First-principles data

[LDA on r2SCAN+rVV10 geometries] a shorted capacitor of polar (Pca21) Hf0.5Zr0.5O2 (001) between W(110) electrodes, 8 cation planes thick, ordered alloy, bcc W strained to fit the film, single domain, polarization counted from cubic fluorite, with Sn in place of all the outermost cations at its top interface (remark: not checked against measurements; an interface reacted): difference between the polarities in the two interfaces' mean electron barrier (polarized up minus down) = -0.08 eV, energy difference between the polarities (polarized up minus down) = -0.69 J/m²